{"formula": "ScSe", "sg": "P6₃/mmc", "xc": "DFT-r2SCAN", "visible transmittance T_vis at a film thickness of 10 nm [%]": 47, "hyperbolic spectral bandwidth Δ(ħω) [eV]": 0.00, "⟨ε_2^inter⟩ (800–2500 nm)": 20}
{"formula": "Cs₂NpSe₃", "sg": "C2/m", "xc": "r²SCAN+rVV10", "absolute local spin moment on Np including SOC [μ_B]": 2.92}
{"formula": "Li₂ZnGeS₄", "sg": "Pc", "xc": "DFT-r2SCAN", "number of electrons in occupied 3d states per Zn atom": 10, "barycentre of the filled part of the Zn 3d band referenced to the valence band edge E_v [eV]": -5.68, "number of electrons in occupied 4s states per Ge atom": 1.2, "barycentre of the filled part of the Ge 4s band referenced to the valence band edge E_v [eV]": -9.70, "number of electrons in occupied 4p states per Ge atom": 2.2, "number of electrons in occupied 3p states per S atom": 5.0}
{"formula": "K₅NaP₂", "sg": "P6₃/mmc", "xc": "r²SCAN+rVV10", "number of electrons in occupied 3p states per K atom": 6.0, "barycentre of the filled part of the K 3p band referenced to the valence band edge E_v [eV]": -14.60, "number of electrons in occupied 3p states per P atom": 4.7, "barycentre of the filled part of the P 3p band referenced to the valence band edge E_v [eV]": -0.36}
{"formula": "MoO₃", "sg": "Cmcm", "xc": "DFT-r2SCAN", "conduction-band effective mass [m0]": 0.59}
{"formula": "RbRa₄O₅", "sg": "C2/m", "xc": "DFT-r2SCAN", "shortest Ra–O distance [Å]": 2.67, "shortest Rb–O distance [Å]": 2.91}
{"formula": "C7H8ClN3O4S2", "sg": "P21", "xc": "r²SCAN+rVV10 shifted to the HSE06 gap", "b-axis refractive index at 589 nm": 1.60, "589 nm refractive index along an indicatrix axis inclined at 4° to a": 1.78, "refractive index (589 nm, nearly ⊥ ab plane)": 1.97}
{"formula": "HfZrSeS5", "sg": "Pm", "xc": "r²SCAN+rVV10", "bulk-to-shear modulus ratio": 1.78, "longitudinal speed of sound [km/s]": 3.85, "transverse sound velocity [km/s]": 2.18, "Debye velocity [km/s]": 2.43, "characteristic Debye temperature Θ [K]": 261, "κ_L,min [W m-1 K-1]": 0.60}
{"formula": "Ni2AlO2(BO3)", "sg": "Pbam", "xc": "r²SCAN+U shifted to the HSE06 gap", "refractive index along the a axis at 589 nm": 1.92, "b-axis refractive index at 589 nm": 1.88, "c-axis refractive index at 589 nm": 1.82}
{"formula": "KNaCaMg₅Si₈O₂₂F₂", "sg": "C2", "xc": "DFT-r2SCAN", "number of electrons in occupied 3p states per K atom": 6.0, "barycentre of the filled part of the K 3p band referenced to the valence band edge E_v [eV]": -11.47, "number of electrons in occupied 3p states per Si atom": 0.9, "barycentre of the filled part of the Si 3p band referenced to the valence band edge E_v [eV]": -4.72, "number of electrons in occupied 2p states per O atom": 5.3, "barycentre of the filled part of the O 2p band referenced to the valence band edge E_v [eV]": -2.86}
{"formula": "Ba₂IrCuN", "sg": "P4/mmm", "xc": "r²SCAN+rVV10", "visible transmittance T_vis at a film thickness of 10 nm [%]": 38, "hyperbolic spectral bandwidth Δ(ħω) [eV]": 0.00, "⟨ε_2^inter⟩ (800–2500 nm)": 9.2}
{"formula": "NbV2Se4", "sg": "C2/m", "xc": "DFT-r2SCAN", "linear pressure coefficient of E_g [meV/GPa]": -15.2, "calculated bandgap volume deformation potential α_V [eV]": 1.08, "calculated rate of change of the minimum vertical gap with the natural logarithm of volume [eV]": 0.84, "d ln μ/d ln V of the magnetic moment μ": 0.72, "modulus of hydrostatic compression [GPa]": 71.0}
{"formula": "Nb₃Co₃C", "sg": "Fd-3m", "xc": "DFT-r2SCAN", "shortest Nb–C distance [Å]": 2.15, "smallest cobalt–cobalt separation d_min [Å]": 2.42}
{"formula": "Cs3NaPb4", "sg": "Cmcm", "xc": "DFT-HSE06", "calculated band-gap energy [eV]": 0.89}
{"formula": "Rb₂B₂P₂S₉", "sg": "Pmn2₁", "xc": "DFT-HSE06", "calculated band-gap energy [eV]": 3.51}
{"formula": "Rb4TlAc3O8", "sg": "R-3m", "xc": "DFT-r2SCAN", "formation energy [eV per atom]": -2.29}
{"formula": "C₂₀H₂₈CoNa₂O₂₆", "sg": "P-1", "xc": "r²SCAN+U+rVV10", "E above hull [meV/atom]": 89, "mass density [g/cm^3]": 1.85}
{"formula": "C6H18N2O6P2", "sg": "P21/c", "xc": "r²SCAN+rVV10", "DOS effective mass m_d* of the conduction band [m0]": 1.0, "effective DOS N_c (T = 300 K) [per cm³]": 2.6e+19, "splitting between the lowest and second-lowest conduction bands [eV]": 0.42, "hole eff. mass [m0]": 10, "hole DOS mass m_dh [m0]": 11, "hole effective density of states (Nv) at room temperature [per cm³]": 9e+20}
{"formula": "V₂Ni₉Rh", "sg": "P4/mmm", "xc": "DFT-r2SCAN", "magnetic moment per atom [μ_B/atom]": 0.00}
{"formula": "Ga₂Al₅", "sg": "C2/c", "xc": "DFT-r2SCAN", "absorption cross section per particle volume (C_abs/V) for a small sphere immersed in water, 400 to 700 nm [μm²/μm³]": 2.1, "absorption cross section per particle volume (C_abs/V) for a small sphere immersed in water, 700 to 1350 nm [μm²/μm³]": 0.73}
{"formula": "V15WFe4", "sg": "P4/mmm", "xc": "DFT-r2SCAN", "formation energy [eV per atom]": -0.05}
{"formula": "LiBaYS₃", "sg": "Cmcm", "xc": "DFT-r2SCAN", "linear pressure coefficient of E_g [meV/GPa]": -29.0, "calculated bandgap volume deformation potential α_V [eV]": 1.50, "calculated rate of change of the minimum vertical gap with the natural logarithm of volume [eV]": 0.83, "modulus of hydrostatic compression [GPa]": 51.8}
{"formula": "RbNa3Ag2Bi2", "sg": "Pm", "xc": "r²SCAN+rVV10", "average volume per atom [Å3/atom]": 30.0}
{"formula": "Sr3Fe2IrO9", "sg": "P-3m1", "case": "193Ir Mössbauer spectrum", "xc": "DFT-r2SCAN", "δ(Ir) relative to metallic Ir [mm/s]": 0.79}
{"formula": "C12H28Br12Cu6N4Pb", "sg": "R-3", "xc": "r²SCAN shifted to the HSE06 gap + spin-orbit coupling", "n(E ⊥ c) at 589 nm": 1.95, "c-axis refractive index at 589 nm": 1.98}
{"formula": "SrZnPoO", "sg": "P6₃mc", "xc": "DFT-HSE06", "calculated band-gap energy [eV]": 1.63}
{"formula": "Mg₂InNpO₆", "sg": "R3", "xc": "DFT-r2SCAN", "magnetic moment per atom [μ_B/atom]": 0.20}
{"formula": "SrCaZn2", "sg": "Fm-3m", "xc": "DFT-r2SCAN", "imaginary dielectric function ε_2 (interband only) at 0.5 eV": 80, "imaginary dielectric function ε_2 (interband only) at 0.75 eV": 26, "imaginary dielectric function ε_2 (interband only) at 1 eV": 12, "imaginary dielectric function ε_2 (interband only) at 1.25 eV": 7.5, "imaginary dielectric function ε_2 (interband only) at 1.5 eV": 6.4, "imaginary dielectric function ε_2 (interband only) at 2 eV": 12}
{"formula": "Ti6Ga2C", "sg": "P4/mmm", "xc": "DFT-r2SCAN", "intraband plasma frequency [eV]": 2.67, "root-mean-square Fermi velocity [×10⁵ m/s]": 2.45, "interconnect figure of merit ρλ [×10⁻¹⁶ Ω m²]": 17.6}
{"formula": "AgCd₂GaS₄", "sg": "I-42m", "xc": "DFT-r2SCAN", "bulk-to-shear modulus ratio": 3.39, "longitudinal speed of sound [km/s]": 4.34, "transverse sound velocity [km/s]": 2.00, "Debye velocity [km/s]": 2.25, "characteristic Debye temperature Θ [K]": 234, "κ_L,min [W m-1 K-1]": 0.57}
{"formula": "CsIF₄", "sg": "I4/mcm", "xc": "DFT-r2SCAN", "calculated band-gap energy [eV]": 3.61}
{"formula": "Fe₂Ni₃", "sg": "C2/m", "xc": "DFT-r2SCAN", "modulus of rigidity [GPa]": 74.2, "elastic modulus (E) [GPa]": 198, "Poisson's ratio σ": 0.33, "mass density [g/cm^3]": 8.62, "modulus of hydrostatic compression [GPa]": 199, "elastic anisotropy (universal index)": 2.0}